DFT results

At the RPBE//rev-vdW-DF2 level, Mo(C6H6) on Mo(321) with 16.2 preadsorbed O atoms per nm² (1.11 nm² cell) (remark: the same calculation in rev-vdW-DF2 missed its lab check on clean surfaces; an adsorbed state may be short-lived) shows a formation energy E_f with respect to solid molybdenum and gaseous CH4 and H2 of 6.66 eV.
At the r²SCAN level, an O atom (bonded to 3 Ga; 2.72 Å from the defect) at interstitial H (charge -1; as H on metal; nearest metals Ga at 1.5 Å, Ga at 2.2 Å, Ga at 2.6 Å, Ga at 3.2 Å and Ga at 3.3 Å) in amorphous indium-gallium oxide (1:5 In:Ga) (remark: not checked against measurements; a learned potential made the glass; usually not the lowest form at this charge; without the cell's charged background, about 0.2 eV higher per unit of positive charge; with the core hole its sign may differ) shows an initial-state O 1s binding energy relative to the average for oxygen in the defect-free film of -0.13 eV and an initial-state ΔBE(O 1s) vs. the same atom without the defect of -0.19 eV.